{"formula": "FeMoB", "sg": "P-62m, no. 189", "xc": "MACE-MPA-0 (machine-learned potential)", "E_form [eV per atom]": -0.34}
{"formula": "Al2PAs", "sg": "Cm, no. 8", "case": "-1.6% biaxial strain in the (001) plane", "xc": "GFN1-xTB (tight binding)", "V/N [Å³/atom]": 21.0}
{"formula": "Mg2SSe", "sg": "P-4m2", "case": "-1% biaxial strain in the (001) plane", "xc": "LDA", "average ε∞": 4.470, "long-wavelength index of refraction (isotropic average)": 2.114, "ne − no": 0.005}
{"formula": "GaIn2YN4", "sg": "I4/mmm, no. 139", "case": "on the lattice of YSc2GaN4", "xc": "PBE", "⟨dNN⟩ [Å]": 2.171, "In-site bond length averaged over the 6 nearest neighbours [Å]": 2.300}
{"formula": "Ti2LaKO6", "sg": "Fm-3m, no. 225", "xc": "LDA+U", "Poisson's ratio (Hill)": 0.257, "speed of sound (longitudinal, polycrystalline) [km s⁻¹]": 8.295, "transverse sound velocity vt of the polycrystalline aggregate [km s⁻¹]": 4.747, "Debye temperature from elastic wave velocities [K]": 696.4}
{"formula": "Ge2SeTe", "sg": "R-3m, no. 166", "xc": "MACE-MPA-0 (machine-learned potential)", "E_form [eV per atom]": -0.15}
{"formula": "Al2CuAg", "sg": "Cm, no. 8", "xc": "SevenNet-0 (machine-learned potential)", "remark": "without LO-TO splitting", "highest optical phonon frequency at Γ [cm-1]": 308}
{"formula": "Ru2PbSrO6", "sg": "I-42m, no. 121", "case": "+1% biaxial strain in the (001) plane", "xc": "PBE", "lattice parameter a [Å]": 5.624, "length of lattice vector c [Å]": 8.000, "density [g/cc]": 7.783, "⟨dNN⟩ [Å]": 2.124, "distance from strontium to the closest atom in its first coordination shell [Å]": 2.580, "maximum first-shell bond length around strontium [Å]": 2.812}
{"formula": "CaHfPd4P4", "sg": "C2/m", "case": "+2% uniaxial strain along [010]", "xc": "r²SCAN", "DOS within ~0.2 eV of EF [states/eV per atom]": 0.301}
{"formula": "GeHf5N8", "sg": "I-4, no. 82", "xc": "PET-OMat-S (machine-learned potential)", "remark": "doubtful: the cell is unstable against strain in DFT", "shear modulus (VRH average) [GPa]": 30.21, "E_VRH [GPa]": 82.79, "c11 [GPa]": 135.6, "c12 [GPa]": 129.0, "c13 [GPa]": 64.09, "c33 [GPa]": 173.7}
{"formula": "AlPS4", "sg": "P-42c, no. 112", "case": "+2.4% biaxial strain in the (001) plane", "xc": "GW (G0W0@PBE)", "computed minimum direct band gap [eV]": 4.351}
{"formula": "InY4N5", "sg": "R-3m, no. 166", "xc": "PBEsol", "Debye temperature from elastic wave velocities [K]": 558.7}